{"formula": "amorphous Ga-Zn-O with Ga:Zn = 1:1", "case": "O atom (bonded to 2 Ga and 1 Zn; 2.98 Å from the defect) at an O vacancy (charge 0; the missing O was bonded to 1 Ga and 2 Zn; nearest metals Ga at 1.5 Å, Zn at 1.6 Å, Zn at 1.8 Å, Zn at 2.9 Å and Zn at 3.8 Å)", "xc": "LAK on r²SCAN geometries", "remark": "such values missed their lab check; a learned potential made the glass", "nuclear quadrupole coupling constant C_Q of ¹⁷O [MHz]": 4.71}
{"formula": "a single Pt adatom on Al(111) under 1.5% of biaxial compression", "xc": "RPBE", "remark": "not checked against measurements", "lowest hopping diffusion barrier [eV]": 0.103, "Ea (exchange mechanism, adatom with surface atom) [eV]": 0.502}
{"formula": "MgCp2 adsorbed on bare Ta(110)", "case": "coverage 0.81 per nm², reacted: split into MgC10H8 (on Ta) and 2 × H (on Ta), 2 Mg-C and 2 C-H bonds opened", "xc": "rev-vdW-DF2", "remark": "the same calculation in r2SCAN+rVV10 missed its lab check; other products may be lower", "reactive chemisorption energy, gas-phase reference (negative = exothermic) [eV]": -4.54}
{"formula": "SiO2 (silicon(IV) oxide)", "case": "Si primary knock-on atom (PKA), α-quartz type, PKA coordinated by 4 O, 180-atom supercell, 0 K, recoil direction [-0.06 -0.94 1 0.29], 48° from the direction to a bonded neighbor, impact parameter 1.2 Å with the O atom 1.1 Å ahead", "xc": "r²SCAN molecular dynamics", "maximum PKA displacement at a recoil energy of 11.9 eV [Å]": 0.94, "maximum PKA displacement at a recoil energy of 17.2 eV [Å]": 1.39, "maximum PKA displacement at a recoil energy of 20.6 eV [Å]": 1.87, "maximum PKA displacement at a recoil energy of 24.8 eV [Å]": 3.35, "maximum PKA displacement at a recoil energy of 29.7 eV [Å]": 3.62, "maximum PKA displacement at a recoil energy of 32.6 eV [Å]": 4.10}
{"formula": "Si in the Cu (fcc) Σ27 (115)[1-10] symmetric tilt grain boundary", "case": "substitutional (Cu replaced), solute loading 1.0 atoms per nm²", "xc": "r²SCAN + Landauer transport", "remark": "this method missed its lab check on pure metals' clean boundaries; may depend on the cell's size; may not be converged; the boundary changed form in its last relaxation", "change in specific resistance relative to the clean grain boundary [fΩ m²]": 0.042, "area-specific resistance [fΩ m²]": 0.164, "mean electron reflection probability [%]": 15.6, "Landauer conductance divided by cross-sectional area [×10¹⁵ S/m²]": 0.9528}
{"formula": "aniline adsorbed on GaAs(110), with one OH on each top Ga and one H on each top As", "case": "molecular adsorbate, areal density 0.74 nm⁻²", "xc": "HSE06-D3//r²SCAN+rVV10", "remark": "not checked against measurements; the clean slab may have lower forms; a bond of the surface opens", "adsorption energy E_ads (negative = exothermic) [eV]": -0.87}
{"formula": "bixbyite In2O3", "sg": "Ia-3", "case": "Ga on In's site next to N on O's site, charge +2, spin 1/2, on the In site with 6 O at a mean 2.19 Å, about C1 symmetry, nucleus: N with 1 O at 1.36 Å, 1 Ga at 1.92 Å and 1 In at 2.54 Å, part of the defect and with the most spin", "xc": "HSE", "local p-channel spin population (PAW-sphere projection) [electrons]": 0.466}
{"formula": "MoO2Cl2(a) → MoOCl2(a) + O(a) on Si-terminated Mo3Si(110) predosed to a coverage of 5.9 I atoms/nm²", "case": "A = 1.35 nm²", "xc": "harmonic transition-state theory on RPBE//rev-vdW-DF2", "remark": "the barrier may be far too high, as the path may not begin at the reactant's lowest pose; the saddle has no imaginary mode on a rigid slab; the layer rearranges into a higher form than its reference, and a lower one may exist; may be too fast, as any rise to the separated fragments isn't counted; the reactant is unbound in this method, so this means little", "lg(k_fwd/s⁻¹) at 200 °C": 2.0, "lg(k_fwd/s⁻¹) at 300 °C": 3.8, "lg(k_fwd/s⁻¹) at 400 °C": 5.1}
{"formula": "non-crystalline GeSe", "case": "reaction Ge-Se + NH3 → Ge-NH2 + H-Se of one molecule with one Ge-Se bond, at a typical bond of length 2.4 Å, where the Ge under attack has 2 Se and 2 Ge neighbors and the departing Se has 2 Ge, at 94° to the bond", "xc": "r²SCAN on r²SCAN+rVV10 geometries", "remark": "barely checked against measurements; a learned potential made the glass; other bonds change too; probably about 0.2 eV too low, to judge by coupled cluster on molecules; a higher saddle may lie on the way", "ΔE‡ (relative to the separated gas molecule and glass) [eV]": 1.99, "reaction barrier measured from the molecule's most stable state beside the bond [eV]": 1.44}
{"formula": "bare Co(0001) surface", "case": "C atom (bonded to 2 H and 2 C; one of 2 alike) of intact adsorbed butanal, surface coverage 1.19 nm⁻²", "xc": "r²SCAN on r²SCAN+rVV10 geometries", "remark": "the hole is probably overscreened in this small cell; a charge-transfer final state, so the main line may lie higher", "net Bader charge of the core-ionized carbon atom, core-hole charge included [e]": -1.05, "adsorbate Bader electron gain in the core-hole state (overstates charge transfer)": 0.55}
{"formula": "amorphous In-Ga-Zn oxide (In:Ga:Zn = 1:3:6)", "case": "O atom (bonded to 2 Ga and 1 Zn; 3.80 Å from the defect) at an O vacancy holding one H (charge -1; as H on metal; the missing O was bonded to 1 In, 1 Ga and 2 Zn; nearest metals Zn at 1.9 Å, Zn at 2.0 Å, Ga at 2.0 Å, In at 2.2 Å and Zn at 2.8 Å)", "xc": "r²SCAN", "remark": "not checked against measurements; a learned potential made the glass; it may ionize in a larger cell; metals trap two of the electrons, and in HSE06 such forms are almost never as stable as charge +1; without the cell's charged background, about 0.2 eV higher per unit of positive charge; with the core hole its sign may differ", "initial-state O 1s core-level shift (CLS) from the mean O binding energy in the defect-free film [eV]": 0.08, "O 1s binding energy shift without final-state effects, relative to the same atom in the absence of the defect [eV]": 0.06}
{"formula": "Co substituting for Si at the Σ9 (221)[1-10] symmetric tilt grain boundary of fluorite CoSi2", "case": "2.36 solutes per nm² of boundary", "xc": "PBEsol + Landauer transport", "remark": "the same calculation in r2SCAN missed its lab check on pure metals' clean boundaries; a lower, rearranged form isn't counted; what a magnetic solute adds depends strongly on the functional; the functionals differ on the solute's moment; may not be converged; its magnetic state is unsure", "change in specific resistance relative to the clean grain boundary [fΩ m²]": 0.81, "area-specific resistance [fΩ m²]": 2.71, "mean electron reflection probability [%]": 68.9, "Landauer conductance divided by cross-sectional area [×10¹⁵ S/m²]": 0.2547}
{"formula": "a-InGaZnO (In:Ga:Zn = 1:1:4)", "case": "Zn atom (bonded to 4 O; to 5 O without the defect; 2.37 Å from the defect) at an O vacancy with one H 3.8 Å away (charge -1; as H on metal; the missing O was bonded to 1 In, 1 Ga and 2 Zn; the metals nearest to the vacant site are Zn at 1.6 Å, In at 1.6 Å, Zn at 2.1 Å, Zn at 2.4 Å and Ga at 2.9 Å)", "xc": "r²SCAN", "remark": "such values missed their lab check; a learned potential made the glass; it may ionize in a larger cell; metals trap two of the electrons, and in HSE06 such forms are almost never as stable as charge +1", "⁶⁷Zn quadrupolar coupling constant C_Q [MHz]": 20.3, "EFG asymmetry parameter η": 0.58}
{"formula": "amorphous In-Ga-Zn oxide (In:Ga:Zn = 4:1:1)", "case": "O atom (bonded to 3 In and 1 Zn; 3.99 Å from the defect) at interstitial H (charge -1; as a hydroxyl; nearest metals In at 2.4 Å, Ga at 2.5 Å, In at 2.5 Å, In at 2.6 Å and Zn at 2.7 Å)", "xc": "LAK on r²SCAN geometries", "remark": "such values missed their lab check; a learned potential made the glass; it may ionize in a larger cell; metals trap two of the electrons, and in HSE06 such forms are almost never as stable as charge +1; includes a lasting rearrangement of the glass", "nuclear quadrupole coupling constant C_Q of ¹⁷O [MHz]": 1.36}
{"formula": "bare AlN(10-10)", "case": "ordered monolayer of the sulfonic acid C12H26O3S (R-SO3H → RSO3* + H*, R = dodecyl, H* on a surface anion), 2.59 molecules per nm², 2 per cell", "xc": "optB88-vdW on rev-vdW-DF2 geometries", "remark": "not checked against measurements", "average reaction energy per adsorbate (uncoated surface and gas as reference, negative = favourable) [eV]": -6.30}
{"formula": "oxygen vacancy with incorporated nitrogen near the interface between amorphous SiO2 and the amorphous InGaZnO4 beneath it", "case": "a-InGaZnO4 side of interface 2, d = 3.1 Å", "xc": "HISS", "remark": "one site in one model; a lower structure may be missing; not checked against measurements", "energy released on binding a free N atom, with the defect in charge state +2 both before and after [eV]": 1.96}
{"formula": "a 6-atom Fe cluster on bare GaN(10-10)", "case": "lowest form found, unreacted with the surface", "xc": "GGA-PBEsol", "remark": "the same calculation in r2SCAN+rVV10 missed its lab check; a larger cell may hold a lower, longer shape; rests on an intact structure that is metastable against reacting with the surface; the flat form isn't level", "splitting energy into 4-atom + 2-atom adsorbed clusters [eV]": 1.59}
{"formula": "wurtzite AlN with zirconium substituted on 6.25% of cation sites and a compensating cation-vacancy concentration of 2.08% of cation sites", "case": "(0001) film, -3% biaxial strain, Al44Zr3N48 SQS cell, homogeneous polarization switching via the h-BN-like structure", "xc": "r²SCAN", "remark": "not checked against measurements", "polarization switching barrier [meV per formula unit]": 552.7, "energy difference between the reversed and initial states at fixed dopant positions [meV per formula unit]": 0.2, "spontaneous polarization Ps (half the switched charge along c) [μC/cm2]": 142.4}
{"formula": "zircon (ZrSiO4)", "case": "complex formed by a substitutional La impurity at the Zr site and H in an interstitial position, charge +2, spin 1, about C1 symmetry, nucleus: O with 1 Si at 1.64 Å and 1 Zr at 2.09 Å, 6.8 Å from the atom with the most spin", "xc": "r²SCAN on HSE06 geometries", "remark": "the defect's images may have set the spin's place", "oxygen-17 quadrupole coupling constant (QCC) [MHz]": -7.27, "Voronoi atomic spin population ρ [electrons]": 0.472}
{"formula": "SiO2-on-silicon system with (110) substrate orientation", "case": "interstitial H (charge -1; 0.3 Å into the Si from the interface; nearest its centre are H at 0.0 Å, Si at 1.6 Å and O at 2.3 Å) in a stack", "xc": "PBEsol on HSE06 geometries", "remark": "atoms' shifts narrowly missed their lab check; one small model of the interface", "defect-induced chemical shift of the oxygen 1s binding energy (initial state, one atom, lower-valued of 2 environments at 3.8 Å from the defect centre) [eV]": -0.35, "defect-induced initial-state O 1s binding-energy shift for one atom 3.8 Å from the defect center (higher-valued of 2 site types at that distance) [eV]": -0.24}
{"formula": "c-elemental silicon", "case": "complex formed by substitutional Pt and substitutional Sb, charge -1, atom: Si with 1 Pt at 2.31 Å and 3 Si at 2.32 to 2.33 Å, 2.3 Å from the defect", "xc": "r²SCAN ΔSCF", "remark": "such values missed their lab check; the ground state's spin is unsure; one k-point can split like atoms by about 0.3 eV; the frozen core may make Si's shifts 10 to 20% too large", "change in silicon 2p binding energy from its perfect-crystal value [eV]": -1.04, "Si 2p initial-state CLS vs. defect-free bulk [eV]": -1.00, "final-state relaxation contribution to the Si 2p BE shift from the perfect-lattice value [eV]": -0.04}
{"formula": "third transition state in the aqueous cleavage of the Si-N bond of Si(CH3)2(NH2)-NHSiH3 (a cluster model of SiCN) by HF with H3PO4", "case": "3 further explicit waters, etchant at 1 mol/L, its parts already together, associative path; at this point: Si-N breaks", "xc": "ωB97M-V/SMD//B3LYP-D4", "remark": "the vibrations don't confirm a saddle", "WBI(Si–N_leaving)": 0.14, "net atomic charge of the silicon centre from intrinsic atomic orbitals [e]": 1.71, "partial charge on the leaving nitrogen from intrinsic atomic orbital analysis [e]": -1.00}
{"formula": "θ-aluminum(III) oxide", "case": "complex formed by an O vacancy defect and H in an interstitial position, charge 0, spin 1/2, on the O site with 3 Al at a mean 1.79 Å, about Cs symmetry, nucleus: Al with 3 O at 1.76 to 1.80 Å and 1 H at 1.93 Å, with the most spin, mean of 2 alike", "xc": "PBEsol on HSE06 geometries", "remark": "this charge is never the stable one; the isotropic part lacks core polarization", "²⁷Al Fermi contact coupling A_iso [MHz]": 423, "axial part b of the aluminum-27 hyperfine interaction (A∥ = A_iso + 2b) [MHz]": 23.7}
{"formula": "a-InGaZnO (In:Ga:Zn = 1:2:1)", "case": "O atom (bonded to 2 In, 1 Ga and 1 Zn; 2.95 Å from the defect) at an O vacancy holding one H (charge +1; as H on metal; the missing O was bonded to 1 In, 1 Ga and 1 Zn; nearest metals Zn at 2.0 Å, Ga at 2.0 Å, In at 2.9 Å, Ga at 3.1 Å and Ga at 3.2 Å)", "xc": "r²SCAN", "remark": "not checked against measurements; a learned potential made the glass; without the cell's charged background, about 0.2 eV higher per unit of positive charge; with the core hole its sign may differ", "initial-state O 1s core-level shift (CLS) from the mean O binding energy in the defect-free film [eV]": -0.04, "O 1s binding energy shift without final-state effects, relative to the same atom in the absence of the defect [eV]": 0.09}
{"formula": "Si-terminated C49-TiSi2(021) surface with one Si atom 5.4 Å below it replaced by Pd", "case": "axes a < c < b", "xc": "r²SCAN+rVV10 on rescaled rev-vdW-DF2 geometries", "remark": "the same calculation in rev-vdW-DF2 missed its lab check on pure metals; the real surface would probably be partly covered by its own adatoms", "Pd-for-Si substitution energy vs. solid palladium and silicon [eV]": 0.60}
{"formula": "gas-phase dissociation Co(CO)2(NO)(PMe3)⁻ → Co(CO)2(NO)⁻ + PMe3", "xc": "ωB97M-V//ωB97X-D3(BJ)", "remark": "not checked against measurements; spin-contaminated", "energy of dissociation at 0 K [eV]": 0.52}
{"formula": "HfF3(ads) → HfF2(ads) + F(ads) on HfN(100) with mixed Hf/N termination", "xc": "rev-vdW-DF2", "remark": "this method missed its lab check", "activation barrier relative to the adsorbed reactant [eV]": 1.02}
{"formula": "aqueous conversion of [TeO(C2HO4)2(OH)3]⁻ (octahedral, singlet, ligand bound by 2 carboxyl O, protonated at carboxyl O ×2) to [TeO(C2O4)2(OH)]⁻ (octahedral, singlet, ligand bound by 4 carboxyl O)", "case": "balanced by liquid water; ligand, in any protonation state: oxalate", "xc": "r²SCAN-D4/SMD//B3LYP-D4 with no outer waters", "remark": "not checked against measurements", "standard-state Gibbs free energy change (25 °C) [kJ/mol]": -26.1}
{"formula": "reaction IrO(Cp)* → Ir(Cp)* + O* on Ir(111)", "xc": "harmonic transition-state theory on optB88-vdW//rev-vdW-DF2", "remark": "the same calculation in rev-vdW-DF2 missed its lab check on barriers; an adsorbate's ring lies on the surface, and has nearly left its metal; the barrier may be far too high, as the path may not begin at the reactant's lowest pose", "lg(k_fwd/s⁻¹) at 200 °C": 8.4, "lg(k_fwd/s⁻¹) at 300 °C": 9.4, "lg(k_fwd/s⁻¹) at 400 °C": 10.2}
{"formula": "Lu_Al at the 180° (10-10) domain wall in wurtzite AlN", "case": "zigzag inversion domain boundary (IDB*), charge state q = 0, one defect per 185 Å² of wall, planar wall motion", "xc": "r²SCAN+rVV10", "remark": "not checked against measurements", "migration barrier for the domain-wall step through the defect, easier direction [eV]": 5.988, "domain-wall step barrier through the defect, harder direction [eV]": 6.115, "maximum cumulative energy rise as the domain wall passes the defect, easier direction [eV]": 6.081, "overall activation energy for the domain wall to cross the defect, harder direction [eV]": 6.115, "total barrier to moving the same area of domain wall with no defect present [eV]": 6.034}
{"formula": "ZB indium monophosphide", "case": "complex formed by a substitutional Be impurity at the In site and a substitutional N impurity at the P site, charge +2, Cs symmetry, local vibrational mode: the 4th highest of 9 found about its light atoms", "xc": "r²SCAN", "mode kinetic energy fraction on the defect Be": 0.64, "fraction of the mode's kinetic energy on a P atom 2.16 Å from the defect's Be atom (larger fraction of 2 such atoms)": 0.14, "fraction of the mode's kinetic energy on a P atom 2.16 Å from the defect's Be atom (smaller fraction of 2 such atoms)": 0.14, "mode kinetic energy fraction on the defect N": 0.02, "angle between ⟨111⟩ and the displacement of the defect Be atom [deg]": 17}
{"formula": "B diffusion along the Σ7 (321)[-111] symmetric tilt grain boundary in bcc W", "xc": "r²SCAN", "remark": "this method missed its lab check", "segregation energy referenced to the solute's lowest-energy site in bulk W (negative values favor segregation) [eV]": -3.54}